* Cr2MnCo [F-43m]: DFT (r2SCAN) Im ε_inter at ħω = 0.5 eV 60, Im ε_inter at ħω = 0.75 eV 19, Im ε_inter at ħω = 1 eV 17, Im ε_inter at ħω = 1.25 eV 27, Im ε_inter at ħω = 1.5 eV 24, Im ε_inter at ħω = 2 eV 31
* La6As3PS2 [C2/m]: r²SCAN+rVV10 Im ε_inter at ħω = 3 eV 6.2, Im ε_inter at ħω = 5 eV 7.6
* MgIr4Zn2Sn [P4/mmm, No. 123]: DFT (r2SCAN) Im ε_inter at ħω = 0.5 eV 25, Im ε_inter at ħω = 0.75 eV 14, Im ε_inter at ħω = 1 eV 9.5, Im ε_inter at ħω = 1.25 eV 9.2, Im ε_inter at ħω = 1.5 eV 11, Im ε_inter at ħω = 2 eV 15
* Ta5GaSi2 [I4/mcm]: DFT (r2SCAN) Im ε_inter at ħω = 0.5 eV 68, Im ε_inter at ħω = 0.75 eV 50, Im ε_inter at ħω = 1 eV 40, Im ε_inter at ħω = 1.25 eV 34, Im ε_inter at ħω = 1.5 eV 28, Im ε_inter at ħω = 2 eV 21